[non-spin-polarized r2SCAN+rVV10//rev-vdW-DF2 in VASP] MoOF4* + BH2* → MoOF3* + BH2F* on Mo(110) (remark: the same calculation in rev-vdW-DF2 missed its lab check; these minima needn't be the lowest): forward activation energy from the local minimum immediately preceding the transition state = 0.906 eV, reverse barrier height measured from the first local minimum past the saddle point = 0.796 eV
[non-spin-polarized r2SCAN+rVV10//rev-vdW-DF2] scission of surface-bound SiH2CH3 into surface-bound CH3 and SiH2 on Ru(0001) (remark: the same calculation in rev-vdW-DF2 missed its lab check; these minima needn't be the lowest): forward activation energy from the local minimum immediately preceding the transition state = 0.245 eV, reverse barrier height measured from the first local minimum past the saddle point = 0.420 eV
[non-spin-polarized r2SCAN+rVV10//rev-vdW-DF2] the reaction CH3N* → CH3* + N* on C49-TiSi2(021) (remark: the same calculation in rev-vdW-DF2 missed its lab check; these minima needn't be the lowest): forward activation energy from the local minimum immediately preceding the transition state = 1.425 eV, reverse barrier height measured from the first local minimum past the saddle point = 2.338 eV
[non-spin-polarized r2SCAN+rVV10//rev-vdW-DF2 in VASP] reaction CH3NCH* → CH3N* + CH* on tetragonal MoSi2(110) (remark: the same calculation in rev-vdW-DF2 missed its lab check; these minima needn't be the lowest): forward activation energy from the local minimum immediately preceding the transition state = 1.291 eV, reverse barrier height measured from the first local minimum past the saddle point = 2.116 eV